When RbZnNpS$_3$ in No. 63 is calculated with r²SCAN+rVV10, the mean atoms-in-molecules (AIM) charge on Rb is 0.83 e, the mean atoms-in-molecules (AIM) charge on Zn is 0.84 e, the mean atoms-in-molecules (AIM) charge on Np is 1.87 e and the mean atoms-in-molecules (AIM) charge on S is -1.18 e.

We ran r²SCAN+rVV10 on Cs$_{12}$O$_3$Cl$_5$ in No. 189 and found that its Cs 5p PDOS per atom integrated over occupied states is 5.9, its occupied Cs 5p band centre relative to E$_F$ is -11.05 eV, its O 2p PDOS per atom integrated over occupied states is 5.4, its occupied O 2p band centre relative to E$_F$ is -2.54 eV, its Cl 3p PDOS per atom integrated over occupied states is 5.8 and its occupied Cl 3p band centre relative to E$_F$ is -5.85 eV.